DFT (LDA) run on VSe2, I substituting for Se in a sheet, 1 in 24 (remark: doubtful) finished: E_vac − E_F = 5.51 eV
SOGGA run on Al6AgNiPt2 (11-20) surface (P3m1), 6.3 Å thick film finished: E_vac − E_F = 4.68 eV